[LDA] tetragonal NbCoIrSi₂ [I-4m2, no. 119] (remark: doubtful: it includes the strain energy of another functional's geometry): energy of formation = -0.60 eV/atom